Simulation summary

According to HSE06 hybrid DFT, the point defect Te_Cd in ordered CdTe0.75Se0.25 (R3m, no. 160) (site 3a at 0 0 0.74) (remark: further charges may be stable) has a transition level ε(2+/+) measured from the VBM of 0.15 eV, a transition level ε(2+/+) measured down from the CBM of 1.04 eV, a transition level ε(+/0) measured from the VBM of 0.42 eV, a transition level ε(+/0) measured down from the CBM of 0.77 eV, a transition level ε(0/2−) measured from the VBM of 1.15 eV and a transition level ε(0/2−) measured down from the CBM of 0.04 eV.
According to r2SCAN with HSE06 band edges, the point defect V_O in α-PbO2-type titanium(IV) oxide (remark: further charges may be stable) has a transition level ε(2+/+) measured from the VBM of 3.70 eV and a transition level ε(2+/+) measured down from the CBM of 0.49 eV.